Computed values

Within DFT-r2SCAN, the 193Ir Mössbauer spectrum of Ge4IrLa2Rh3 (space group P-4m2) is found to have a chemical isomer shift of Ir relative to iridium metal of -0.28 mm/s.

Within DFT-r2SCAN, the 193Ir Mössbauer spectrum of CoIrZnGa (space group F-43m) is found to have a chemical isomer shift of Ir relative to iridium metal of -0.28 mm/s.

The 193Ir Mössbauer spectrum of Al8Ir2Rh (space group Immm) was studied in DFT-r2SCAN, where its chemical isomer shift of Ir relative to iridium metal equals 0.69 mm/s.

Within DFT-r2SCAN, the 193Ir Mössbauer spectrum of IrSnY (space group Pnma) is found to have a chemical isomer shift of Ir relative to iridium metal of 0.53 mm/s.

Within DFT-r2SCAN, the 193Ir Mössbauer spectrum of Au3Ba6Ir (space group P2_1/c) is found to have a chemical isomer shift of Ir relative to iridium metal of 3.24 mm/s.

Within DFT-r2SCAN, the 193Ir Mössbauer spectrum of Nb2Cr3Ir (space group P63/mmc) is found to have a chemical isomer shift of Ir relative to iridium metal of 2.01 mm/s.

The 193Ir Mössbauer spectrum of Ir2ScZn (space group P4/mmm) was studied in DFT-r2SCAN, where its chemical isomer shift of Ir relative to iridium metal equals -0.08 mm/s.

Within DFT-r2SCAN, the 193Ir Mössbauer spectrum of CeIrSi2 (space group Cmcm) is found to have a chemical isomer shift of Ir relative to iridium metal of 1.09 mm/s.

Within DFT-r2SCAN, the 193Ir Mössbauer spectrum of ScRh6Ir (space group Fm-3m) is found to have a chemical isomer shift of Ir relative to iridium metal of 0.68 mm/s and a quadrupolar splitting for Ir of 0.00 mm/s.

The 193Ir Mössbauer spectrum of Y2Ni3IrGa4 (space group P-4m2) was studied in DFT-r2SCAN, where its chemical isomer shift of Ir relative to iridium metal equals 0.29 mm/s.

The 193Ir Mössbauer spectrum of Sc2Ir4GaAl (space group P4/mmm) was studied in DFT-r2SCAN, where its chemical isomer shift of Ir relative to iridium metal equals -0.29 mm/s.

The 193Ir Mössbauer spectrum of Ir2AuZn4 (space group Cmmm) was studied in DFT-r2SCAN, where its chemical isomer shift of Ir relative to iridium metal equals -0.92 mm/s.

Within DFT-r2SCAN, the 193Ir Mössbauer spectrum of CrIr2Ni5 (space group Pbam) is found to have a chemical isomer shift of Ir relative to iridium metal of 1.19 mm/s.

The 193Ir Mössbauer spectrum of IrO6PuRb (space group C2/m) was studied in DFT-r2SCAN, where its chemical isomer shift of Ir relative to iridium metal equals 0.40 mm/s.

Within DFT-r2SCAN, the 193Ir Mössbauer spectrum of InIr2Si (space group P2/m) is found to have a chemical isomer shift of Ir relative to iridium metal of -0.76 mm/s.

The 193Ir Mössbauer spectrum of Au2IrSc5 (space group Pbam) was studied in DFT-r2SCAN, where its chemical isomer shift of Ir relative to iridium metal equals 2.74 mm/s.

The 193Ir Mössbauer spectrum of 6H-perovskite Ba3Ir2NaO9 was studied in DFT-r2SCAN, where its chemical isomer shift of Ir relative to iridium metal equals 0.63 mm/s.

Within DFT-r2SCAN, the 193Ir Mössbauer spectrum of IrO6Pb2Sr (space group P2_1/c) is found to have a chemical isomer shift of Ir relative to iridium metal of 0.58 mm/s.

The 193Ir Mössbauer spectrum of Fe2Ga2IrMn2Ni (space group P-4m2) was studied in DFT-r2SCAN, where its chemical isomer shift of Ir relative to iridium metal equals 0.09 mm/s.

Within DFT-r2SCAN, the 193Ir Mössbauer spectrum of IrSSi (space group P2_1/c) is found to have a chemical isomer shift of Ir relative to iridium metal of -0.10 mm/s.

Within DFT-r2SCAN, the 193Ir Mössbauer spectrum of Ti3MoIr2 (space group P4/mmm) is found to have a chemical isomer shift of Ir relative to iridium metal of 1.22 mm/s.

The 193Ir Mössbauer spectrum of IrPd2Ti3 (space group P4/mmm) was studied in DFT-r2SCAN, where its chemical isomer shift of Ir relative to iridium metal equals 1.47 mm/s.

Within DFT-r2SCAN, the 193Ir Mössbauer spectrum of Ir2Pt4V5 (space group Pbam) is found to have a chemical isomer shift of Ir relative to iridium metal of 1.73 mm/s.

Within DFT-r2SCAN, the 193Ir Mössbauer spectrum of IrLuO6Ra2 (space group Fm-3m) is found to have a chemical isomer shift of Ir relative to iridium metal of -0.28 mm/s and a quadrupolar splitting for Ir of 0.00 mm/s.

Within DFT-r2SCAN, the 193Ir Mössbauer spectrum of AgCIrSc2 (space group P4/mmm) is found to have a chemical isomer shift of Ir relative to iridium metal of 1.24 mm/s.

The 193Ir Mössbauer spectrum of HfTiRuIr (space group F-43m) was studied in DFT-r2SCAN, where its chemical isomer shift of Ir relative to iridium metal equals 1.45 mm/s and its quadrupolar splitting for Ir equals 0.00 mm/s.

Within DFT-r2SCAN, the 193Ir Mössbauer spectrum of Ni3Rh4Ir2 (space group C2/m) is found to have a chemical isomer shift of Ir relative to iridium metal of 0.72 mm/s.

Within DFT-r2SCAN, the 193Ir Mössbauer spectrum of Ir2Ni5W2 (space group P-1) is found to have a chemical isomer shift of Ir relative to iridium metal of 1.12 mm/s.

Within DFT-r2SCAN, the 193Ir Mössbauer spectrum of IrMg7Pt2 (space group P3m1) is found to have a chemical isomer shift of Ir relative to iridium metal of 1.22 mm/s.

Within r2SCAN+rVV10, the 193Ir Mössbauer spectrum of I10IrLa6 (space group P-1) is found to have a chemical isomer shift of Ir relative to iridium metal of 3.53 mm/s.

The 193Ir Mössbauer spectrum of Al2Ir2MgNiZr3 (space group Amm2) was studied in DFT-r2SCAN, where its chemical isomer shift of Ir relative to iridium metal equals 2.08 mm/s.

Within DFT-r2SCAN, the 193Ir Mössbauer spectrum of In2IrPt2SnY3 (space group Amm2) is found to have a chemical isomer shift of Ir relative to iridium metal of 0.27 mm/s.